| crystal | space group | case | method | remark | result |
|---|---|---|---|---|---|
| tetragonal ordered In0.6Al0.4Sb (1 0 0) surface | I-4m2 | 9.0 Å film | DFT-LDA | doubtful: it includes the strain energy of another functional's geometry | surface energy γ 0.6 J m-2 |
| monoclinic MgSc2ZrO | P2/m | - | rev-vdW-DF2 | - | density of states within about 0.4 eV of the Fermi energy 0.639 states/eV per atom |
| rock-salt AgBr | Fm-3m | Cl substituting for Br, 1 in 16 | DFT (PBEsol) | - | energy of substitution -0.1 eV |
| Y3GeTe2 | P-3m1 | neutral B interstitial, 24-atom cell | HSE06 hybrid DFT | - | density of states within about 0.4 eV of the Fermi energy 0.314 states/eV per atom |
| tetragonal MgTl2SiTe4 | I-42m | - | HSE06 hybrid DFT | - | a 8.585 Å; lattice parameter c 7.022 Å; mass per unit volume 6.235 g/cm^3; average distance from each atom to its closest neighbor 2.812 Å; smallest interatomic separation 2.531 Å |
| orthorhombic ordered Zr0.5Ti0.5MoSi2 | Pmm2 | Hf_{Zr}, 1 in 4 | r2SCAN meta-GGA | - | a 3.043 Å; lattice parameter b 7.841 Å; lattice parameter c 5.276 Å; avg. dopant–NN distance (12 neighbors) 2.889 Å; relative change in mean atomic volume -0.307 % |
| scheelite-type sodium perrhenate (0 0 1) surface | - | 8.7 Å film | DFT (PBEsol) | - | electron affinity (EA) 4.5 eV |
| monoclinic strontium pyrovanadate (Sr2V2O7) | C2/m | (1 1 0) slab, 17.6 Å film | HISS+SOC | - | electron affinity (EA) 2.2 eV |
| ZrCo4Pd | F-43m | neutral C interstitial, 24-atom cell, from the pure elements | r2SCAN meta-GGA | - | defect formation enthalpy ΔHf 1.7 eV |
| trigonal Ca2Pd4InSn (10-10) surface | P-3m1 | 3.9 Å film | r2SCAN+SOC | doubtful | density of states within about 0.2 eV of the Fermi energy 0.632 states/eV per atom |
| TiNb5Mo4Co2 | I4mm | - | SevenNet-0 (machine-learned potential) | - | formation enthalpy -0.2 eV atom⁻¹ |
| trigonal InGeO3 (10-10) surface | P-31m | 4.6 Å film | HSE06 hybrid DFT | - | calculated electronic band gap 2.3 eV |
| monoclinic HfMoSb4 (0 1 0) surface | Cm | 9.0 Å film | HSE06 hybrid DFT | - | calculated electronic band gap 0.0 eV |
| tetragonal LiTlSe2 | I-42d | - | DFT-LDA | - | calculated widest DOS gap near the Fermi level EF 0.746 eV; calculated electronic gap between occupied and empty levels 0.746 eV |
| AgGaSTe | Cc | (010) surface, 4.2 Å film | MACE-MPA-0 (machine-learned potential) | - | surface energy γ 0.2 J m-2 |
| orthorhombic Zn3Se2Te | C222 | neutral H_{i}, 24-atom cell, from the pure elements | DFT (PBEsol) | - | defect formation enthalpy ΔHf 1.8 eV |
| La2Zn4GaAl3 | C222 | - | DFT (PBEsol) | - | density of states within about 0.4 eV of the Fermi energy 0.309 states/eV per atom |
| tetragonal Ag2AlBO4 (1 0 0) surface | I-4 | 4.8 Å film | DFT (PBEsol) | - | electron affinity (EA) 3.4 eV |
| monoclinic Ta2Te3 | P21/m | two-dimensional (2D) nanosheet, 1 layer | HSE06+D3(BJ) | doubtful: it includes the strain energy of another functional's geometry | formation enthalpy -0.2 eV atom⁻¹ |
| monoclinic ordered Cd0.5Zn0.5S0.5Se0.5 | Pm | - | Stillinger-Weber (force field) | - | mean atomic volume 24 A^3/atom |
| tetragonal Zr5Cu2Al (1 0 0) surface | I4/mmm | 4.3 Å film | r2SCAN meta-GGA | - | surface energy γ 1.6 J m-2 |
| rhombohedral CeLuGa2O6 | R32 | - | SevenNet-l3i5 (machine-learned potential) | - | formation enthalpy -2.6 eV atom⁻¹ |
| rhombohedral Nb2Cr3Fe | R-3m | Mo_{Nb}, 1 in 8 | r2SCAN meta-GGA | - | a 4.795 Å; lattice parameter c 12.33 Å; avg. dopant–NN distance (16 neighbors) 2.878 Å; relative change in mean atomic volume -0.768 % |
| orthorhombic GaB7In4P8As4 | Fmm2 | - | DFT (PBEsol) | - | calculated electronic band gap 0.0 eV |
| triclinic La6Ge3I5 | P-1 | neutral V_{I} (site 1 of 3), 28-atom cell | r2SCAN+SOC | - | density of states within about 0.4 eV of the Fermi energy 0.362 states/eV per atom |
| rhombohedral Ta8VN9 | R3m | close pair | DFT (PBEsol) | doubtful: the cell, or its vacuum, may be too small for this result | pair interaction energy (negative = attractive) 0.059 eV |
| tetragonal ordered CdS0.5Se0.5 | P-4m2 | Br_{Se}, 1 in 8 | PET-OMat-S (machine-learned potential) | - | energy of substitution 0.0 eV |
| monoclinic ordered Rb0.5K1.5TeBr4I2 | Pm | - | HSE06 hybrid DFT | - | formation energy referenced to the C2/m phases of K2TeBr4I2 and Rb2TeBr4I2 0.827 meV per atom |
| orthorhombic Ti2RuNiGe2 (1 0 0) surface | Pmn21 | 7.6 Å film | HSE06 hybrid DFT | - | density of states within about 0.2 eV of the Fermi energy 0.457 states/eV per atom |
| cubic ScCu6O8 | Fm-3m | neutral V_{Sc}, 60-atom cell, from the pure elements | r2SCAN meta-GGA | - | defect formation enthalpy ΔHf 11.8 eV |
| hexagonal Ta2IrGa3 | P63/mmc | neutral V_{Ir}, 36-atom cell | r2SCAN meta-GGA | - | maximum host-atom displacement 0.233 Å |
| trigonal dimolybdenum carbide (Mo2C) | P-31m | Ti_{Mo}, 1 in 18 | r2SCAN meta-GGA | - | density of states within about 0.4 eV of the Fermi energy 0.586 states/eV per atom |